DFT results

amorphous InGaZnO4 of low density (5.53 g/cm³), O atom (neighbours Ga at 1.88 Å (which has 4 O), In at 2.12 Å (5 O), In at 2.18 Å (5 O); 2.89 Å from the defect) at an O vacancy (charge +2; the missing O was bonded to 3 In; nearest metals In at 2.3 Å, In at 2.4 Å, In at 3.0 Å, Ga at 3.5 Å and In at 3.6 Å), 1 eV broadening, energy scale calibrated to ZnO's measured peak; r2SCAN with half a core hole (remark: not checked against measurements; a learned potential made the glass; includes a lasting rearrangement of the glass); peak absorption cross section at the oxygen K edge (1st peak out of 2) 0.92 Mb; σ_abs at O K-edge peak 2 of 2 0.84 Mb